Simulation summary

1. Al$_{3}$N$_{7}$Sc$_{4}$ (space group R3m, No. 160): PET-OMat-S (machine-learned potential) G$_{VRH}$ 145.6 GPa, modulus of elasticity (Hill average) 355.9 GPa, single-crystal elastic constant C11 429.7 GPa, single-crystal elastic constant C12 124.6 GPa, single-crystal elastic constant C13 84.48 GPa, single-crystal elastic constant C33 474.8 GPa
2. B2 AlCo (space group Pm$\bar{3}$m, No. 221): HSEsol (remark: without LO-TO splitting) ω$_{max}$(Γ) 350 cm-1